Relaxed structures from a DFT study of these cases:
- C on O's site with added H near the interface of amorphous SiO2 on amorphous InGaZnO4
- C on O's site near the interface of amorphous SiO2 on amorphous InGaZnO4

They can include metastable forms and reference structures, such as a clean host or a free molecule. Learned potentials proposed many of the starting structures, and made any amorphous part.

A periodic cell (CGa20In20O149Si35Zn20, charge +2), relaxed in r2SCAN:
245
Lattice="11 0 0 0 11 0 0 0 26.3236" pbc="T T T"
Si 9.373 10.117 0.113
O 4.706 10.271 0.126
O 7.708 10.061 0.26
O 6.704 1.879 0.372
Zn 0.501 5.726 0.462
O 1.595 7.432 0.526
O 9.914 0.597 0.55
Zn 8.745 2.173 0.563
O 1.968 2.455 0.615
O 4.583 3.69 0.553
Ga 6.247 0.15 0.691
O 2.016 10.397 0.749
In 5.383 5.766 0.924
O 9.6 6.023 0.872
O 6.632 7.478 1.131
O 10.088 9.057 1.12
In 0.831 0.916 1.535
In 8.686 7.554 1.759
Zn 2.89 3.712 1.927
Ga 0.97 8.684 1.889
O 8.982 3.36 2.037
O 1.044 4.737 2.143
O 6.019 10.863 2.498
O 4.218 5.423 2.631
Zn 4.666 9.35 2.723
Ga 10.588 3.721 2.809
O 2.735 8.607 2.784
O 5.976 2.973 3.047
O 10.969 7.528 3.098
O 0.699 10.317 3.063
O 0.293 2.062 3.161
O 3.117 2.493 3.446
Zn 7.837 2.713 3.423
O 8.194 8.63 3.437
Zn 3.496 6.982 3.642
Zn 7.63 10.44 3.567
In 4.896 1.397 3.725
Ga 5.495 4.606 3.761
O 7.029 5.622 3.761
Zn 0.768 5.912 3.827
O 8.574 1.002 4.026
Ga 2.224 10.041 4.105
O 3.985 10.605 4.123
O 5.052 8.064 4.242
O 10.259 4.641 4.435
Zn 6.834 7.487 4.456
In 10.634 0.675 4.617
In 9.861 8.181 4.782
O 2.327 6.161 4.932
Ga 2.614 2.196 5.203
O 1.708 0.581 5.348
O 7.292 3.248 5.442
O 4.766 4.623 5.442
In 8.258 5.121 5.49
O 6.69 10.056 5.467
O 2.382 9.004 5.631
Zn 4.609 9.31 5.681
O 10.22 9.943 5.731
O 4.405 1.884 5.831
O 8.271 7.176 5.755
O 10.251 2.001 6.24
O 1.887 3.586 6.208
Zn 10.916 3.827 6.197
O 0.045 7.046 6.167
In 8.174 1.6 6.343
Ga 3.16 5.008 6.289
C 7.439 10.568 6.367
Ga 1.801 7.489 6.481
Ga 5.57 3.445 6.713
O 9.484 4.832 7.241
In 2.009 10.452 7.253
O 2.985 6.435 7.41
O 7.736 9.952 7.433
O 4.254 10.074 7.384
O 6.156 1.802 7.63
O 6.657 4.767 7.6
Ga 4.565 0.863 7.657
Ga 10.16 6.539 7.728
Zn 10.132 9.59 7.653
O 4 3.926 7.889
O 2.792 1.259 8.058
Ga 7.412 8.148 8.149
O 1.495 8.588 8.194
Zn 10.485 1.674 8.305
O 8.582 2.198 8.411
O 9.299 8.026 8.386
O 0.267 10.947 8.352
Ga 2.471 3.002 8.5
Zn 5.829 6.489 8.543
Ga 7.976 3.977 8.655
O 0.643 3.179 8.818
O 0.498 5.997 8.867
Ga 6.791 1.421 9.432
In 2.358 6.938 9.422
O 5.045 0.588 9.632
O 4.389 7.571 9.556
Ga 10.832 4.541 9.784
O 6.955 9.037 9.792
O 6.678 3.239 9.943
Zn 4.899 4.065 9.944
O 8.992 4.902 9.908
In 4.896 9.504 9.964
Zn 0.975 9.591 10.028
O 3.223 2.949 10.266
O 6.27 5.939 10.535
O 3.502 5.484 10.613
O 7.709 0.673 10.821
O 2.891 10.072 10.768
O 10.396 10.362 10.839
In 8.457 9.639 11.038
In 3.185 1.066 11.059
O 1.432 7.955 11.114
Ga 7.968 5.774 11.282
O 9.805 2.519 11.419
O 0.584 4.906 11.41
Ga 4.779 6.647 11.41
Zn 2.406 4.178 11.574
O 8.994 7.234 11.709
Ga 10.637 0.909 11.855
In 7.77 2.551 11.883
O 1.327 1.627 11.99
O 4.809 8.461 12.076
O 5.714 2.432 12.338
In 0.189 6.864 12.386
O 7.668 4.547 12.623
Zn 10.562 3.816 12.684
In 2.725 8.89 12.796
O 7.656 9.452 12.955
O 3.628 1.049 13.12
O 4.606 5.669 13.123
O 9.951 0.036 13.396
O 2.231 6.821 13.414
O 2.5 4.12 13.504
Si 5.142 1.485 13.563
Zn 8.561 7.827 13.608
Ga 5.804 9.151 13.586
O 5.965 0.086 13.676
O 10.233 5.487 13.668
O 10.459 8.376 13.691
O 1.401 10.169 13.762
In 6.015 4.175 13.947
Si 3.149 5.578 13.942
Zn 7.939 0.141 13.954
In 1.93 2.006 14.043
O 8.242 2.06 14.064
Si 10.865 9.877 14.144
O 10.877 2.645 14.173
O 6.642 7.664 14.4
O 4.106 9.168 14.539
O 5.162 2.489 14.8
Si 9.492 2.53 15.022
Si 9.784 5.441 15.221
O 8.677 6.636 15.441
O 3.456 5.624 15.523
O 9.12 4.012 15.569
O 6.406 5.24 15.593
Si 7.017 6.688 15.656
O 10.382 10.015 15.702
O 2.139 2.011 16.013
O 0.089 5.687 16.116
Si 4.069 9.655 16.109
O 9.757 1.532 16.257
O 5.404 10.551 16.291
O 7.915 10.764 16.422
O 2.761 10.497 16.511
Si 9.528 10.986 16.669
O 4.399 3.697 17.077
Si 3.612 5.085 17.05
O 6.662 7.392 17.059
O 4.226 8.426 17.131
Si 2.489 0.975 17.168
Si 6.533 0.155 17.252
O 6.328 1.75 17.421
Si 0.601 5.521 17.629
O 2.109 4.942 17.658
Si 5.275 7.467 17.901
O 3.808 1.375 18.042
Si 4.976 2.494 17.961
O 4.487 6.069 18.002
O 1.271 0.897 18.226
O 9.92 10.738 18.203
O 0.579 7.015 18.261
O 10.582 4.567 18.456
O 6.528 10.481 18.726
Si 10.914 0.716 19.05
O 10.066 2.082 19.249
O 5.755 8.04 19.35
O 5.363 3.085 19.429
O 2.614 8.098 19.599
Si 10.33 3.593 19.718
Si 1.15 7.408 19.704
Si 5.891 9.573 19.898
O 4.364 9.958 20.303
O 3.123 4.09 20.383
O 0.263 0.085 20.487
O 0.171 8.449 20.461
O 0.648 3.534 20.645
O 9.088 4.138 20.642
O 1.294 6.063 20.582
Si 4.693 3.872 20.65
Si 3.344 8.833 20.849
O 5.307 5.361 20.889
Si 1.76 4.602 21.052
O 6.722 9.726 21.273
Si 0.627 9.758 21.311
O 2.198 9.608 21.687
O 4.058 7.672 21.754
O 4.879 3.017 22.017
Si 5.021 6.415 22.078
Si 8.782 3.978 22.216
O 7.468 3.093 22.491
O 6.471 6.987 22.487
O 1.911 4.698 22.657
O 10.858 9.823 22.714
O 6.062 0.842 22.805
Si 6.761 10.387 22.763
Si 6.056 2.439 22.948
O 10.103 3.376 22.926
O 8.906 8.071 22.894
O 8.555 5.417 23.015
O 8.345 10.651 23.051
Si 7.872 6.892 23.235
O 4.363 5.568 23.333
Si 9.448 9.53 23.381
Si 2.911 5.036 23.855
O 6.126 9.454 23.912
O 5.729 2.846 24.492
Si 10.544 3.346 24.478
O 0.718 2.244 24.672
O 2.949 3.659 24.741
O 2.331 6.294 24.727
O 7.616 6.91 24.854
O 9.726 9.582 24.973
O 2.992 0.885 25.101
O 10.894 4.814 25.117
O 2.853 9.045 25.065
Si 2.212 2.33 25.324
O 9.116 3.059 25.251
In 8.696 5.175 25.573
In 6.178 8.39 25.605
Si 2.766 7.529 25.683
Si 3.13 10.444 25.878
Si 5.888 3.189 26.054
O 4.326 7.231 26.136
O 6.832 4.523 26.274

A periodic cell (CGa20HIn20O149Si35Zn20, charge +7), relaxed in r2SCAN:
246
Lattice="11 0 0 0 11 0 0 0 26.3236" pbc="T T T"
Zn 0.774 5.602 0.082
Si 9.343 9.974 0.055
O 6.686 1.778 0.234
Zn 8.705 2.042 0.286
O 9.833 0.478 0.441
O 1.835 2.21 0.444
O 7.689 9.886 0.355
O 4.629 3.624 0.487
O 1.906 7.301 0.543
O 4.54 10.304 0.464
Ga 6.268 0.065 0.649
O 1.849 10.248 0.672
O 9.901 5.828 0.769
In 5.565 5.612 0.875
O 10.233 9.011 1.022
O 6.993 7.233 1.272
In 0.657 0.811 1.478
Zn 2.882 3.539 1.498
Ga 1.159 8.642 1.626
O 9.099 3.271 1.718
O 1.269 4.665 1.808
In 9.156 7.37 1.79
Ga 10.706 3.772 2.443
Zn 4.478 9.688 2.43
O 6.162 0.067 2.51
O 4.56 5.684 2.657
O 0.172 7.495 2.844
O 2.672 8.803 2.814
O 0.29 2.093 3.053
Zn 7.96 2.773 3.112
O 6.129 3.239 3.059
O 3.171 2.646 3.189
O 0.487 10.354 3.247
Zn 6.775 7.576 3.296
Zn 3.685 7.214 3.429
In 4.951 1.624 3.475
Zn 1.041 5.844 3.473
O 8.477 8.643 3.46
Zn 7.646 10.44 3.666
Ga 5.606 4.788 3.898
O 5.2 8.443 3.88
O 10.477 4.771 3.979
O 3.939 10.865 3.961
O 8.416 1.177 4.126
O 7.115 5.861 4.088
Ga 2.195 10.277 4.087
In 10.463 8.628 4.422
In 10.551 0.88 4.652
O 2.518 6.301 4.703
Ga 2.498 2.424 4.872
O 1.657 0.822 5.277
Zn 5.058 9.71 5.334
O 4.78 4.932 5.546
O 4.311 2.188 5.589
O 1.839 9.248 5.585
O 7.055 3.503 5.667
Zn 10.764 4.016 5.713
O 9.778 10.068 5.731
O 6.955 10.381 5.672
O 0.147 7.161 5.815
O 1.786 3.774 5.923
In 7.816 5.478 5.972
Ga 1.923 7.511 6.006
O 9.941 2.268 6.084
In 7.874 1.68 6.195
Ga 3.083 5.089 6.261
Ga 8.219 9.241 6.37
O 8.617 7.44 6.481
Ga 5.467 3.627 6.737
O 4.146 10.282 6.905
O 9.548 4.927 7.012
Ga 4.399 1.073 7.085
O 2.769 6.599 7.333
Ga 10.179 6.652 7.263
In 1.903 10.609 7.255
O 5.991 1.881 7.557
O 6.55 5.043 7.825
O 3.851 4.021 7.856
O 0.197 0.511 7.979
Zn 10.345 2.167 8.033
O 6.687 8.305 8.03
O 2.906 1.311 8.148
H 5.462 10.401 8.164
O 8.436 9.602 8.292
O 8.354 2.229 8.371
Ga 2.378 3.026 8.547
O 1.252 9.045 8.579
O 0.6 3.509 8.727
Zn 10.338 10.048 8.681
O 0.138 6.487 8.818
Zn 5.754 6.719 8.785
C 7.465 8.879 8.848
Ga 7.69 3.944 8.882
O 5.755 10.757 9.032
In 2.232 7.181 9.325
Ga 6.825 1.309 9.384
Ga 10.698 4.878 9.624
O 4.322 7.832 9.668
Zn 4.713 4.118 9.884
O 8.831 4.994 9.862
O 6.422 3.094 10.036
O 7.344 8.786 10.098
O 3.088 3.009 10.312
O 3.369 5.593 10.482
Zn 1.078 9.562 10.523
O 6.179 6.031 10.607
In 4.786 9.691 10.55
O 10.359 10.446 10.639
O 7.67 0.633 10.916
O 2.794 10.143 11.139
In 2.88 1.184 11.245
O 0.412 4.998 11.316
Ga 7.914 5.872 11.316
O 1.498 7.847 11.273
O 4.99 0.66 11.442
O 9.606 2.576 11.404
Ga 4.609 6.688 11.415
Zn 2.245 4.322 11.534
In 8.56 9.758 11.605
Ga 10.507 1.028 11.784
O 8.928 7.307 11.839
O 1.12 1.802 12.066
In 7.649 2.465 12.069
O 4.764 8.411 12.28
In 0.14 6.829 12.485
Zn 10.457 3.823 12.641
O 7.601 4.555 12.56
Si 5.005 1.109 13.043
O 5.753 2.558 13.07
O 4.42 5.643 13.054
In 2.657 8.841 13.124
O 9.831 10.9 13.128
O 3.446 1.313 13.347
O 7.569 9.42 13.398
O 2.298 4.168 13.492
O 2.099 6.831 13.618
O 10.128 5.453 13.694
O 10.425 8.385 13.709
Zn 8.544 7.724 13.824
O 1.309 10.252 13.779
In 5.989 4.467 13.888
Ga 5.736 8.958 13.868
O 5.718 10.971 13.909
Si 3.021 5.553 14.002
Si 10.772 9.915 14.102
O 8.18 1.92 14.182
In 1.755 2.13 14.23
O 10.721 2.611 14.166
O 6.537 7.334 14.418
Zn 7.595 0.118 14.497
O 4.047 8.982 14.761
Si 9.402 2.494 15.118
Si 9.775 5.382 15.282
O 3.553 5.511 15.507
O 9.048 3.986 15.613
O 8.657 6.577 15.552
O 10.243 10.112 15.614
O 6.45 5.031 15.719
Si 6.994 6.527 15.784
O 0.136 5.608 16.079
O 2.029 1.946 16.168
Si 4.007 9.507 16.34
O 9.695 1.538 16.37
O 5.416 10.295 16.481
O 7.869 10.717 16.517
O 2.733 10.425 16.616
Si 9.498 10.981 16.751
O 4.406 3.509 16.895
Si 3.651 4.93 17.042
O 6.58 7.316 17.101
Si 2.434 0.894 17.297
O 4.105 8.252 17.325
Si 6.491 0.016 17.434
O 6.262 1.613 17.431
O 2.141 4.818 17.597
Si 0.639 5.418 17.612
Si 4.94 2.418 17.967
O 4.55 5.853 18.025
Si 5.229 7.314 18.025
O 3.774 1.313 18.122
O 9.924 10.627 18.237
O 0.611 6.895 18.264
O 1.259 0.759 18.373
O 10.608 4.423 18.35
O 6.56 10.383 18.906
Si 10.871 0.615 19.151
O 10.018 1.979 19.246
O 5.326 3.158 19.342
O 5.767 7.894 19.438
Si 10.337 3.5 19.651
Si 1.096 7.305 19.742
O 2.603 7.903 19.69
Si 5.864 9.422 20.024
O 4.322 9.813 20.314
O 3.126 4.213 20.37
O 0.14 8.412 20.424
O 0.68 3.428 20.549
O 9.076 4.101 20.501
O 0.161 0.02 20.607
Si 4.681 3.892 20.616
O 1.11 5.98 20.66
O 5.39 5.326 20.932
Si 3.307 8.704 20.91
Si 1.709 4.544 21.048
O 6.61 9.512 21.445
Si 0.598 9.667 21.352
O 2.168 9.514 21.716
O 4.823 2.921 21.907
O 4.04 7.578 21.854
Si 8.743 3.874 22.056
Si 5.017 6.326 22.144
O 7.423 2.999 22.326
O 10.076 3.224 22.705
O 1.87 4.572 22.665
O 6.403 6.919 22.721
O 6.024 0.762 22.759
Si 6.022 2.361 22.819
O 8.856 7.971 22.776
O 10.862 9.67 22.78
O 8.546 5.288 22.899
Si 6.736 10.323 22.85
O 8.341 10.574 23.013
Si 7.916 6.748 23.194
O 4.353 5.387 23.325
Si 9.399 9.405 23.317
Si 2.924 4.829 23.831
Si 10.555 3.174 24.231
O 6.162 9.571 24.183
O 0.692 2.029 24.428
O 5.702 2.805 24.364
O 2.933 3.436 24.695
O 10.955 4.619 24.903
O 2.463 6.066 24.852
O 7.844 6.762 24.855
O 9.544 9.351 24.938
O 2.97 0.676 25.02
O 9.123 2.932 25.024
O 3.023 8.902 25.084
Si 2.136 2.097 25.155
In 8.842 5.003 25.533
In 6.519 8.201 25.61
Si 3.029 7.375 25.663
Si 5.899 3.102 25.91
Si 3.094 10.315 25.888
O 4.615 7.136 26.081
O 6.909 4.383 26.169

A periodic cell (CGa20HIn20O149Si35Zn20, charge +7), relaxed in r2SCAN:
246
Lattice="11 0 0 0 11 0 0 0 26.3236" pbc="T T T"
Si 9.334 10.022 0.072
Zn 0.702 5.61 0.2
O 6.659 1.808 0.286
O 7.679 9.923 0.337
Zn 8.658 2.121 0.444
O 9.8 0.52 0.515
O 1.896 2.296 0.536
O 4.594 3.66 0.525
O 1.817 7.295 0.504
O 4.548 10.303 0.492
Ga 6.277 0.097 0.739
O 1.84 10.27 0.718
In 5.512 5.653 0.879
O 9.807 5.785 0.867
O 10.201 9.017 1.04
O 6.932 7.307 1.25
In 0.663 0.856 1.458
Ga 1.081 8.606 1.624
Zn 2.881 3.586 1.701
In 9.083 7.397 1.816
O 8.989 3.266 1.959
O 1.188 4.72 1.985
Zn 4.351 9.591 2.359
Ga 10.634 3.797 2.532
O 6.224 0.089 2.584
O 4.482 5.656 2.668
O 2.549 8.737 2.82
O 0.079 7.468 2.901
O 0.291 2.132 3.024
O 6.087 3.196 3.001
Zn 7.864 2.647 3.339
Zn 6.709 7.627 3.276
O 0.394 10.407 3.298
O 3.188 2.709 3.381
In 4.944 1.576 3.528
Zn 3.545 7.14 3.512
O 8.479 8.6 3.544
Zn 0.971 5.881 3.645
Ga 5.636 4.767 3.827
O 7.186 5.847 3.83
O 5.075 8.371 3.789
Zn 7.62 10.389 3.774
O 3.849 10.814 3.821
Ga 2.136 10.251 4.102
O 10.425 4.649 4.241
O 8.485 1.072 4.347
In 10.506 8.686 4.491
In 10.636 0.969 4.622
O 2.399 6.361 4.886
Ga 2.733 2.313 5.123
In 8.57 5.176 5.171
O 1.68 0.804 5.333
Zn 4.914 9.621 5.256
O 7.297 3.546 5.447
O 4.839 4.9 5.481
O 1.556 9.218 5.506
O 4.52 1.973 5.625
O 6.801 10.09 5.584
O 10.964 7.1 5.929
Zn 0.063 3.821 6.096
O 9.638 9.783 6.054
O 1.995 3.705 6.158
O 10.155 2.095 6.289
Ga 3.183 5.197 6.268
In 8.053 1.821 6.355
Ga 1.708 7.627 6.374
Ga 7.957 9.056 6.478
O 8.393 7.134 6.596
Ga 5.651 3.76 6.72
O 4.056 10.211 6.804
O 9.581 4.763 6.989
H 7.666 6.691 7.085
Ga 4.78 0.874 7.305
O 6.228 2.113 7.447
Ga 10.15 6.444 7.408
O 2.778 6.582 7.423
In 2.101 10.66 7.361
O 6.63 5.063 7.845
O 3.095 1.454 7.946
O 4.027 4.16 7.879
Zn 10.457 9.71 7.854
O 6.62 8.278 8.048
O 1.215 8.715 8.109
O 0.377 0.283 8.316
Zn 10.448 1.901 8.335
Ga 2.513 3.115 8.401
O 8.406 9.484 8.377
O 8.496 2.211 8.514
O 0.655 3.439 8.709
O 5.753 0.049 8.783
Zn 5.667 6.606 8.762
Ga 7.733 3.939 8.877
O 0.137 6.358 8.916
C 7.362 8.896 8.898
In 2.238 7.148 9.41
Ga 6.876 1.308 9.504
O 4.324 7.798 9.613
Ga 10.727 4.718 9.715
Zn 4.769 4.129 9.879
O 8.862 5 9.866
O 2.742 10.401 9.955
O 6.483 3.112 10.066
O 7.093 8.941 10.13
O 3.125 3.044 10.232
Zn 0.965 9.715 10.211
In 4.763 9.763 10.161
O 3.358 5.636 10.542
O 6.166 6.065 10.633
O 10.303 10.486 10.653
O 7.691 0.676 11.04
In 2.855 1.15 11.023
O 1.48 8.095 11.23
O 4.939 0.563 11.33
Ga 7.906 5.875 11.307
O 9.667 2.647 11.395
O 0.482 5.013 11.352
Ga 4.601 6.764 11.427
Zn 2.308 4.273 11.529
In 8.571 9.765 11.554
Ga 10.487 1.024 11.752
O 8.923 7.339 11.762
O 1.142 1.746 11.982
In 7.704 2.525 12.1
O 4.593 8.533 12.198
In 0.108 6.902 12.376
O 7.594 4.592 12.581
Zn 10.526 3.86 12.687
Si 4.982 1.058 12.911
O 5.704 2.529 12.961
O 4.404 5.676 13.062
O 3.409 1.19 13.178
In 2.614 8.758 13.231
O 9.817 10.972 13.18
O 7.562 9.428 13.334
O 2.342 4.103 13.474
O 2.038 6.765 13.542
O 10.148 5.518 13.67
O 10.417 8.421 13.663
O 1.313 10.263 13.73
In 5.932 4.419 13.844
Zn 8.529 7.756 13.781
Ga 5.697 9.001 13.759
O 5.713 10.976 13.838
Si 2.995 5.519 13.981
In 1.768 2.02 14.126
Si 10.762 9.949 14.08
O 8.161 1.967 14.184
O 10.743 2.608 14.153
O 6.489 7.367 14.329
Zn 7.604 0.133 14.421
O 4.05 8.973 14.766
Si 9.414 2.517 15.099
Si 9.757 5.43 15.25
O 3.477 5.534 15.502
O 8.605 6.604 15.481
O 9.061 4.016 15.571
O 6.404 5.052 15.648
O 10.284 10.114 15.616
Si 6.934 6.554 15.694
O 2.116 1.965 16.062
O 0.081 5.659 16.107
O 9.705 1.555 16.346
Si 4.013 9.538 16.331
O 5.412 10.342 16.437
O 7.874 10.744 16.47
O 2.724 10.445 16.586
Si 9.503 10.997 16.724
O 4.393 3.547 16.9
Si 3.607 4.952 17.036
O 6.533 7.331 17.024
Si 2.437 0.932 17.235
O 4.098 8.311 17.347
Si 6.497 0.046 17.391
O 6.256 1.643 17.405
O 2.099 4.824 17.601
Si 0.6 5.439 17.63
Si 4.932 2.438 17.953
O 4.508 5.891 18.004
Si 5.218 7.337 17.998
O 3.761 1.335 18.095
O 9.909 10.658 18.221
O 1.213 0.858 18.261
O 0.599 6.914 18.287
O 10.579 4.45 18.397
O 6.558 10.401 18.859
Si 10.874 0.651 19.11
O 10 1.998 19.273
O 5.326 3.15 19.342
O 5.795 7.907 19.402
Si 10.325 3.514 19.694
O 2.607 7.906 19.703
Si 1.101 7.31 19.762
Si 5.878 9.439 19.986
O 4.335 9.817 20.293
O 3.125 4.191 20.364
O 0.247 0.032 20.536
O 0.15 8.415 20.457
O 0.671 3.428 20.587
Si 4.685 3.892 20.613
O 9.088 4.106 20.59
O 1.122 5.977 20.668
O 5.382 5.336 20.907
Si 3.326 8.714 20.909
Si 1.719 4.539 21.054
Si 0.625 9.695 21.338
O 6.634 9.552 21.404
O 2.19 9.522 21.725
O 4.845 2.949 21.923
O 4.074 7.598 21.851
Si 8.765 3.889 22.147
Si 5.046 6.338 22.126
O 7.433 3.038 22.431
O 1.9 4.574 22.668
O 6.453 6.92 22.665
O 6.024 0.783 22.761
O 10.082 3.233 22.824
O 8.901 8.005 22.816
O 10.863 9.761 22.752
Si 6.728 10.337 22.826
Si 6.018 2.38 22.861
O 8.587 5.315 22.995
O 8.326 10.595 23.029
Si 7.94 6.793 23.215
O 4.392 5.408 23.323
Si 9.421 9.462 23.327
Si 2.95 4.872 23.826
O 6.125 9.548 24.122
Si 10.568 3.209 24.349
O 5.668 2.793 24.411
O 0.711 2.075 24.562
O 2.952 3.5 24.725
O 2.467 6.133 24.786
O 7.82 6.831 24.875
O 9.607 9.449 24.947
O 10.963 4.676 24.98
O 2.989 0.738 25.102
O 2.981 8.953 25.112
Si 2.18 2.176 25.241
O 9.156 2.97 25.177
In 8.797 5.058 25.529
Si 2.978 7.408 25.647
In 6.461 8.256 25.613
Si 3.085 10.353 25.928
Si 5.864 3.126 25.954
O 4.554 7.187 26.112
O 6.872 4.421 26.178

A periodic cell (CGa20HIn20O149Si35Zn20, charge +7), relaxed in r2SCAN:
246
Lattice="11 0 0 0 11 0 0 0 26.3236" pbc="T T T"
Si 9.294 10.008 0.074
Zn 0.692 5.569 0.2
O 6.648 1.799 0.252
O 7.64 9.899 0.354
O 9.753 0.507 0.518
Zn 8.636 2.157 0.494
O 1.929 2.278 0.503
O 4.596 3.655 0.478
O 1.799 7.287 0.469
O 4.528 10.306 0.459
Ga 6.251 0.102 0.714
O 1.81 10.262 0.668
In 5.51 5.636 0.832
O 9.788 5.78 0.814
O 10.163 8.998 1.034
O 6.931 7.261 1.274
In 0.644 0.861 1.378
Ga 1.04 8.584 1.581
Zn 2.88 3.606 1.667
In 9.084 7.352 1.826
O 1.195 4.692 1.944
O 9.007 3.212 2.039
Zn 4.356 9.585 2.308
O 6.199 0.057 2.57
Ga 10.669 3.755 2.579
O 4.394 5.619 2.579
O 2.538 8.736 2.744
O 0.076 7.433 2.872
O 0.339 2.059 3.009
O 6.059 3.19 2.994
Zn 6.706 7.564 3.281
O 0.342 10.337 3.285
O 3.213 2.733 3.367
Zn 3.488 7.116 3.415
In 4.942 1.566 3.536
Zn 7.88 2.856 3.507
O 8.448 8.606 3.561
Zn 7.698 10.413 3.63
Zn 0.934 5.838 3.709
O 5.048 8.341 3.728
Ga 5.488 4.742 3.783
O 3.827 10.808 3.783
O 7.003 5.831 4.033
Ga 2.099 10.227 3.993
O 10.498 4.603 4.218
O 8.44 1.047 4.399
In 10.507 8.588 4.504
In 10.59 0.909 4.581
O 2.462 6.325 4.857
Ga 2.65 2.343 5.064
Zn 4.727 9.494 5.181
O 1.668 0.778 5.272
O 7.216 3.405 5.437
O 1.671 9.18 5.449
O 4.783 4.766 5.482
O 6.79 9.909 5.603
O 4.422 1.953 5.69
Zn 10.912 3.826 5.947
In 7.799 5.361 5.881
O 0.112 7.04 5.879
O 9.708 9.8 6.035
O 1.911 3.671 6.15
H 6.602 10.647 6.203
O 10.258 1.994 6.332
Ga 3.141 5.118 6.264
In 8.186 1.884 6.425
Ga 1.816 7.587 6.354
Ga 8.105 8.918 6.509
Ga 5.457 3.438 6.639
O 8.568 7.18 6.594
O 4.074 10.156 6.772
O 9.481 4.686 7.025
In 2.03 10.636 7.14
Ga 10.162 6.383 7.288
O 6.251 1.859 7.402
O 2.917 6.551 7.404
Ga 4.708 0.76 7.453
O 6.597 4.923 7.716
O 3.984 3.966 7.869
Zn 10.508 9.622 7.857
O 6.677 8.298 8.035
O 1.319 8.702 8.045
O 3.035 1.258 8.125
O 0.445 0.171 8.412
Zn 10.477 1.801 8.423
O 8.427 9.559 8.36
O 8.51 2.189 8.549
Ga 2.47 2.983 8.474
Zn 5.713 6.656 8.704
O 0.647 3.332 8.793
O 0.216 6.262 8.765
Ga 7.744 3.933 8.873
C 7.399 8.924 8.892
O 5.682 10.987 8.913
In 2.252 7.099 9.373
Ga 6.851 1.285 9.54
O 4.33 7.821 9.621
Ga 10.739 4.716 9.678
Zn 4.741 4.099 9.854
O 8.872 4.992 9.855
O 6.457 3.104 10.007
O 7.155 8.946 10.124
Zn 0.959 9.751 10.211
O 3.115 3.001 10.28
In 4.798 9.749 10.364
O 3.411 5.593 10.499
O 6.211 6.059 10.532
O 10.341 10.573 10.752
O 2.744 10.177 10.862
O 7.682 0.686 11.064
O 1.336 8.002 11.07
In 2.87 1.183 11.234
O 0.471 5.026 11.329
Ga 7.932 5.899 11.272
O 4.968 0.654 11.43
O 9.668 2.645 11.439
Ga 4.658 6.742 11.375
Zn 2.292 4.296 11.524
In 8.609 9.788 11.571
O 8.93 7.36 11.754
Ga 10.526 1.068 11.897
O 1.154 1.867 12.108
In 7.711 2.549 12.123
O 4.739 8.502 12.185
In 0.118 6.918 12.392
O 7.597 4.634 12.555
Zn 10.525 3.893 12.687
Si 5.027 1.136 13.015
O 5.744 2.607 13.014
O 4.456 5.719 13.032
In 2.652 8.932 12.966
O 9.796 0.007 13.283
O 3.465 1.301 13.349
O 7.576 9.44 13.325
O 2.124 6.899 13.433
O 2.343 4.224 13.479
O 10.142 5.546 13.678
O 10.402 8.445 13.665
O 1.3 10.284 13.712
Zn 8.529 7.763 13.773
Ga 5.726 9.039 13.791
O 5.787 0.034 13.887
In 5.975 4.493 13.873
Si 3.034 5.643 13.939
Si 10.779 9.953 14.126
O 8.174 2.027 14.207
In 1.798 2.191 14.227
O 10.747 2.681 14.194
Zn 7.699 0.155 14.401
O 6.503 7.403 14.368
O 4.019 9.071 14.663
Si 9.42 2.563 15.135
Si 9.766 5.465 15.265
O 3.497 5.628 15.471
O 8.627 6.646 15.507
O 9.068 4.06 15.621
O 6.429 5.1 15.688
Si 6.961 6.602 15.733
O 10.321 10.106 15.672
O 0.105 5.702 16.093
O 1.986 2.021 16.174
Si 3.987 9.569 16.25
O 9.709 1.566 16.356
O 5.411 10.327 16.419
O 7.883 10.755 16.466
O 2.728 10.503 16.55
Si 9.51 0.008 16.744
O 4.379 3.584 16.838
Si 3.618 5.007 16.993
O 6.549 7.389 17.05
O 4.062 8.307 17.234
Si 2.418 0.948 17.273
O 6.239 1.666 17.331
Si 6.486 0.068 17.353
O 2.117 4.874 17.57
Si 0.619 5.484 17.616
Si 4.931 2.478 17.895
O 4.519 5.924 17.979
Si 5.189 7.391 17.959
O 3.764 1.379 18.082
O 0.609 6.959 18.273
O 9.894 10.682 18.25
O 1.253 0.779 18.358
O 10.601 4.493 18.387
O 6.536 10.463 18.843
Si 10.867 0.656 19.147
O 10.027 2.031 19.254
O 5.345 3.2 19.276
O 5.723 7.978 19.372
Si 10.343 3.548 19.675
Si 1.117 7.355 19.745
O 2.614 7.976 19.679
Si 5.857 9.498 19.966
O 3.135 4.196 20.322
O 4.326 9.891 20.318
O 0.155 8.438 20.459
O 0.17 0.054 20.6
O 0.679 3.461 20.577
Si 4.699 3.915 20.559
O 9.107 4.134 20.58
O 1.167 6.013 20.637
O 5.375 5.367 20.864
Si 3.325 8.765 20.904
Si 1.74 4.567 21.023
O 6.639 9.566 21.374
Si 0.612 9.711 21.36
O 2.184 9.558 21.727
O 4.066 7.626 21.831
O 4.868 2.961 21.863
Si 8.774 3.893 22.131
Si 5.038 6.361 22.088
O 7.443 3.039 22.395
O 1.916 4.595 22.635
O 6.451 6.935 22.62
O 6.029 0.79 22.731
Si 6.024 2.387 22.816
O 10.074 3.222 22.823
O 8.897 7.999 22.807
O 10.875 9.73 22.792
Si 6.735 10.345 22.799
O 8.579 5.313 22.998
O 8.336 10.597 22.997
Si 7.923 6.796 23.195
O 4.404 5.418 23.288
Si 9.412 9.454 23.324
Si 2.966 4.87 23.795
O 6.139 9.56 24.103
Si 10.567 3.192 24.347
O 5.673 2.803 24.366
O 0.712 2.058 24.552
O 2.963 3.484 24.673
O 2.49 6.114 24.774
O 7.779 6.827 24.854
O 9.552 9.437 24.949
O 10.97 4.666 24.95
O 2.989 0.723 25.053
O 2.976 8.94 25.081
Si 2.193 2.167 25.203
O 9.171 2.952 25.2
In 8.799 5.057 25.474
Si 2.971 7.399 25.628
In 6.449 8.26 25.597
Si 5.867 3.119 25.911
Si 3.066 10.345 25.888
O 4.553 7.2 26.108
O 6.886 4.403 26.153
